When AuInSe₂ (gold indium selenide) (space group P4̄2₁m) is calculated with r2SCAN, the band edge's slope at 300 K (valence edge at a fixed lattice) is 0.40 meV/K, the band edge's zero point shift (valence edge at a fixed lattice) is 38 meV and the band edge's shift at 300 K (valence edge at a fixed lattice) is 138 meV.
We ran r2SCAN on Ba₂F₂Fe₂OS₂ (space group I4/mmm) (300 K) and found that its lattice thermal conductivity (a) is 3.9 W/(m K), its lattice thermal conductivity (b) is 3.9 W/(m K) and its lattice thermal conductivity (c) is 2.0 W/(m K).